Calculated properties

With PBEsol+U, we obtain for PuOF (space group P4/nmm) a computed bandgap of 1.69 eV.